{"formula": "H3PO4-mediated splitting of the Zr–O bond in the ZrF3-OSi(OH)3 cluster model of zirconium silicate in aqueous media", "case": "3 added explicit waters, c(etchant) = 1 mol/L, via initial addition of the new group to the metal", "xc": "r²SCAN-D4/SMD//B3LYP-D4", "remark": "this method missed its lab check; includes the metal's uptake of water; the metal may hold too few waters; forms with a further bridge, which can be much lower, were left out", "Gibbs free energy of the reactant complex relative to the separated reactants at 25 °C [kJ/mol]": -68.6, "activation free energy from the separated reactants to the first transition state (Zr–O bond formation) at 25 °C [kJ/mol]": -43.5, "ΔG(INT1) at 25 °C relative to separated reactants (scissile bond intact, incoming non-water ligand coordinated to the metal) [kJ/mol]": -91.0, "free energy of the hydrogen-transfer transition state TS2 with respect to the isolated reactants at 25 °C [kJ/mol]": -83.8, "Gibbs free energy of the second intermediate (bond intact, new non-water ligand on the metal) relative to the separated reactants at 25 °C [kJ/mol]": -77.9, "Gibbs energy ΔG of the Zr–O bond-breaking transition state TS3 at 25 °C referenced to infinitely separated reactants [kJ/mol]": -60.1}
{"formula": "ordered Hf0.5Zr0.5O2", "sg": "Pc", "case": "La_Zr-N_O complex, polar orthorhombic phase, Hf and Zr in alternate (001) planes, charge +1, spin 1/2, on the O site with 2 Hf and 2 Zr at a mean 2.19 Å, about C1 symmetry, nucleus: O with 2 Zr at 2.01 to 2.24 Å and 1 Hf at 2.10 Å, 2.63 Å from the atom with the most spin", "xc": "r²SCAN on HSE06 geometries", "¹⁷O quadrupole coupling constant [MHz]": 1.53, "Voronoi spin population of the atom [electrons]": 0.030}
{"formula": "individual gold adatom on the surface of monolayer 1T-SnS2", "xc": "HSE06+D3(BJ)//r²SCAN+rVV10", "remark": "the same calculation in r2SCAN+rVV10 missed its lab check on metal adatoms; may depend on the cell and k-mesh", "adsorption energy relative to the free atom (negative = bound) [eV]": -1.601}
{"formula": "AlN (hexagonal, P63mc) with 2.78% Te occupancy on the N site (1.3×10²¹ cm⁻³)", "case": "periodic array of neutral dopants, undoped r2SCAN lattice, site symmetry m, no SOC", "xc": "LAK on r²SCAN geometries", "remark": "not checked against measurements; the valence band edge is ill-defined", "calculated mean energy of the majority-spin Te p level in the gap above the valence band edge [eV]": 0.60, "calculated E_min − E_VBM of the majority-spin Te p in-gap band [eV]": 0.35, "calculated E_top of the majority-spin Te p gap level − E_VBM [eV]": 1.05, "occupancy f of the majority-spin gap level with Te p character [%]": 100, "fraction on the tellurium atom of the majority-spin Te p level in the gap [%]": 40}
{"formula": "amorphous HfO2 with 6.7 OH per nm²", "case": "surface O atom (bonded to Hf, and to Hf of the adsorbate; 0.3 Å below the adsorbate-free surface's top heavy atom) beside the adsorbed product of the step O-H* + O-Hf(NMe2)3* → (O)2Hf(NMe2)2* + HNMe2 (earlier: Hf(NMe2)4 binds at O-H and loses NMe2 as HNMe2), coverage 0.84 per nm²", "xc": "HSE06 ΔSCF on r²SCAN+rVV10 geometries", "remark": "its lab check passed, but had no case like this; one small patch, and a learned potential made the glass; the product may have lower forms", "O 1s binding energy (referenced to the vacuum level of the adsorbate-free surface, calibrated to one measured line) [eV]": 534.07, "O 1s CLS relative to the substrate component [eV]": -0.28}
{"formula": "the reaction Mo(N(CH3)2)4* → Mo(CH3NCH2)(N(CH3)2)3* + H* on Mo(321) precovered with 6.6 CO per nm²", "case": "1.67 nm² cell", "xc": "harmonic transition-state theory on rev-vdW-DF2", "remark": "this method missed its lab check on clean surfaces' barriers; may be too fast, as any rise to the separated fragments isn't counted", "log10 of the probability of reaction per impinging gas molecule at 300 °C, provided the layer does not block it": 0.0}
{"formula": "substitutional C on the Si site near the SiO2/4H-SiC(11-20) interface", "case": "within a-SiO2, 2.1 Å beyond interface 2, first shell of 4 O", "xc": "r2SCAN", "remark": "one site in one model; includes a wider rearrangement of the stack; involves a charge that breaks a bond of the interface's own; the same calculation in HSE06 missed its lab check", "thermodynamic transition level ε(0/-1) relative to the 4H-SiC valence band maximum [eV]": 0.96}
{"formula": "(101) facet of SiO2 in the α-cristobalite phase capped with 4.9 F per nm²", "case": "C atom (bonded to 3 H and Si; one of 2 alike) of intact adsorbed SiMe2(NMe2)2, surface concentration Γ = 0.61 nm⁻²", "xc": "r²SCAN on r²SCAN+rVV10 geometries", "C Bader charge (ground state) [e]": -0.76, "q_Bader(C) with the core hole (hole charge included) [e]": -1.40, "screening electrons gained by the adsorbate with the core hole (Bader count, which overstates charge transfer)": 0.06}